First-principles data

1. MgRh5Zn4 [P4/mmm]: r2SCAN formation enthalpy -0.4 eV atom⁻¹